## AlSb in Cm, no. 8, input geometry with Cm symmetry
DFT (PBEsol) results
volumetric mass density: 5.356 g cm⁻³
mean nearest-neighbour (NN) spacing: 2.835 Å
lattice parameter along the a axis: 20.50 Å
cell length b: 3.908 Å
c-axis lattice parameter: 5.807 Å
conventional unit cell angle β: 97.49 °
experiment: AlSb (F-43m): density 4.26 g/cm³ (300 K)

## Nb3Cr2In4 in P63/mcm, no. 193
DFT (PBE) results
ΔH_f: 0.37 eV per atom

## CsW3O9 in P6/mmm, no. 191, under an applied pressure of 2.5 GPa
DFT (PBEsol) results
density of electronic states g(E) within roughly 0.4 eV on either side of the Fermi level: 0.119 states/eV per atom

## LiCu in R-3m
PBE+D3 results
computed E_g: 0.00 eV

## CaMg2Bi2 in P-3m1, no. 164, -0.5% biaxial strain parallel to (0001)
DFT (PBEsol) results
remark: doubtful
computed E_g: 0.57 eV

## ordered AlP0.5Sb0.5 in P3m1, no. 156
DFT (PBE) results
remark: without LO-TO splitting
top zone-centre optical mode: 402 cm⁻¹

## K2AgF4 in I4/mmm, -0.75% biaxial strain in the (110) plane
DFT (PBEsol) results
density of electronic states g(E) within roughly 0.2 eV on either side of the Fermi level: 0.402 states/eV per atom
energy relative to the unstrained structure: 0.353 meV/atom
average of the two in-plane principal stresses (tension taken as positive): -0.317 GPa

## GaNiO3 in R-3, no. 148
PW91 results
remark: not the ground state; doubtful: the run may have ended in a false, metastable or unconverged electronic or spin state
density of electronic states g(E) within roughly 0.2 eV on either side of the Fermi level: 0.725 states/eV per atom
maximum local spin moment: 0.770 μ_B